Simulation summary

| crystal | symmetry | method | result |
|---|---|---|---|
| RbCoS2 | I-42d | r²SCAN | calculated density 3.60 g/cm^3; E_hull (compound itself excluded from the hull) 59 meV per atom; E_coh 3.63 eV per atom; total DOS at the Fermi energy 0.16 per eV per atom |
| RhO(OH) | R3m | r²SCAN | atomic volume 9 Å3/atom |
| LuGaAl | P-6m2 | r²SCAN | calculated density 7.90 g/cm^3; E_hull (compound itself excluded from the hull) 8 meV per atom; E_coh 4.17 eV per atom; total DOS at the Fermi energy 0.32 per eV per atom |
| Mg2In2Se5 | Imm2 | HSE06 | calculated energy gap 1.4 eV |